Simulation summary

Q: What does r2SCAN meta-GGA give for RbSb(AsO4)2 in R-3?
A: The nearest neighbours (As–O) is 1.63 Å, the nearest neighbours (Sb–O) is 1.97 Å and the nearest neighbours (Rb–O) is 3.06 Å.